Ca2Ni4CuGe3 (space group P-4m2, no. 115)
functional: r2SCAN
interband ε2 (0.5 eV): 63
interband ε2 (0.75 eV): 40
interband ε2 (1 eV): 29
interband ε2 (1.25 eV): 20
interband ε2 (1.5 eV): 16
interband ε2 (2 eV): 13

MgCu2Au (space group Pmmn, no. 59)
functional: r2SCAN
interband ε2 (0.5 eV): 51
interband ε2 (0.75 eV): 48
interband ε2 (1 eV): 36
interband ε2 (1.25 eV): 16
interband ε2 (1.5 eV): 12
interband ε2 (2 eV): 9.0

YZn2 (space group Fd-3m, no. 227)
functional: r2SCAN
interband ε2 (0.5 eV): 66
interband ε2 (0.75 eV): 79
interband ε2 (1 eV): 62
interband ε2 (1.25 eV): 30
interband ε2 (1.5 eV): 23
interband ε2 (2 eV): 13

GaVS2 (space group P-6m2)
functional: r2SCAN
interband ε2 (3 eV): 7.6
interband ε2 (5 eV): 10

BaIrSnGe2 (space group I4mm, no. 107)
functional: r2SCAN
interband ε2 (0.5 eV): 43
interband ε2 (0.75 eV): 44
interband ε2 (1 eV): 50
interband ε2 (1.25 eV): 36
interband ε2 (1.5 eV): 25
interband ε2 (2 eV): 11

TiNbGa6 (space group P4/mmm, no. 123)
functional: r2SCAN
interband ε2 (0.5 eV): 36
interband ε2 (0.75 eV): 20
interband ε2 (1 eV): 16
interband ε2 (1.25 eV): 16
interband ε2 (1.5 eV): 24
interband ε2 (2 eV): 20

AgMgIn2Te4 (space group Fmm2, no. 42)
functional: r2SCAN+rVV10
interband ε2 (3 eV): 4.8
interband ε2 (5 eV): 10

BaNi2Zn (space group R-3m, no. 166)
functional: r2SCAN
interband ε2 (3 eV): 9.5
interband ε2 (5 eV): 2.6

Mg2ScS3 (space group P-3m1)
functional: r2SCAN
interband ε2 (3 eV): 0.75
interband ε2 (5 eV): 3.1

YMgB4 (space group Pbam)
functional: r2SCAN
interband ε2 (0.5 eV): 16
interband ε2 (0.75 eV): 11
interband ε2 (1 eV): 11
interband ε2 (1.25 eV): 9.9
interband ε2 (1.5 eV): 11
interband ε2 (2 eV): 9.6

Zr5S8 (space group R-3m, no. 166)
functional: r2SCAN
interband ε2 (3 eV): 6.2
interband ε2 (5 eV): 6.8

La2Pd3PtSi4 (space group P-4m2, no. 115)
functional: r2SCAN
interband ε2 (3 eV): 8.1
interband ε2 (5 eV): 7.5

Pt2Ge (space group P4/nmm)
functional: r2SCAN
interband ε2 (3 eV): 13
interband ε2 (5 eV): 9.4

La3SbSe2 (space group P-3m1, no. 164)
functional: r2SCAN+rVV10
interband ε2 (0.5 eV): 33
interband ε2 (0.75 eV): 8.5
interband ε2 (1 eV): 3.6
interband ε2 (1.25 eV): 2.1
interband ε2 (1.5 eV): 2.3
interband ε2 (2 eV): 5.1

CaMg4Pt2 (space group P42/mnm)
functional: r2SCAN
interband ε2 (3 eV): 6.7
interband ε2 (5 eV): 3.2

LaIrCuAl5 (space group Imm2, no. 44)
functional: r2SCAN
interband ε2 (0.5 eV): 53
interband ε2 (0.75 eV): 42
interband ε2 (1 eV): 38
interband ε2 (1.25 eV): 25
interband ε2 (1.5 eV): 25
interband ε2 (2 eV): 24